formula, method, remark, energy difference between substitutional Ga and the most stable state of Ga there [eV], energy of the Ga_Au–V_Au pair relative to the most stable Ga state there [eV], "ΔE_int for Ga (interstitial or interstitialcy, relative to the most stable Ga state there) [eV]"
Ga diffusion along the Σ7 (321)[-111] symmetric tilt grain boundary in fcc Au, r²SCAN, this method missed its lab check, 0.00, 0.31, 0.27